compound, case, theory, nearest-neighbor distance averaged over all atoms [Å], geometric thickness (center to center of the outermost atoms) [Å], nearest-neighbour distance from a substitution site to the rest of the slab [Å]
Sr2IrO3, "slab cut parallel to the (100) plane, ca. 7 Å thick, in the ordered crystal's own setting, outermost Ir sites occupied by Rh", PBEsol, 2.102, 5.329, 1.902